DFT results

- MnFeCo in I4mm: PET-OMat-S (machine-learned potential) stiffness matrix element C44 110.1 GPa, Poisson's ratio (Hill) 0.209, longitudinal wave velocity of the polycrystalline aggregate 5.226 km s⁻¹, transverse acoustic velocity v_T in polycrystalline form 3.170 km s⁻¹, Debye characteristic temperature from elastic data 462.0 K